Calculated properties

SrCaMgAsBi in Cmc2₁, no. 36 (on the lattice of SrCaMgAsSb) was studied in GLLB-SC, where its calculated E_gap equals 1.9 eV.
Nb2Cr3Mo in R-3m (+1% biaxial strain in the (0001) plane, other dimensions held) was studied in HSE06, where its calculated E_gap equals 0.0 eV.
ordered Hf₀.₅Zr₁.₅Zn in P4mm, no. 99 (on the lattice of HfZr3Au2) was studied in PBEsol, where its DOS within ~0.2 eV of E_F equals 1.020 states/eV per atom, its orientationally averaged unscreened plasma frequency equals 3.866 eV, its basal-plane Drude plasma energy ħω_p equals 4.224 eV, its c-axis Drude plasma frequency equals 3.027 eV, its mean ρ_0 × λ over crystal directions equals 12.00 10⁻¹⁶ Ω m² and its ab-plane ρ × λ equals 10.27 10⁻¹⁶ Ω m².
Ag4Al3 in Immm was studied in r²SCAN, where its mean atomic volume equals 16 Å^3/atom.